Computed values

[r²SCAN with HSE06 band edges] SrSnO3 [Cmcm], Al on Sn's site (remark: further charges may be stable): unpaired electrons (charge +2) = 1, unpaired electrons (charge 0) = 1, unpaired electrons (charge -1) = 0.00
[r²SCAN+rVV10 with HSE06 band edges] cadmium zinc telluride (CdZnTe2) [Cm], Zn on the Cd site (Zn(Cd)), 2a site at x = 0.24, y = 0, z = 0.91, growth conditions giving the lowest defect formation energy: formation energy with Fermi level in mid gap = -0.01 eV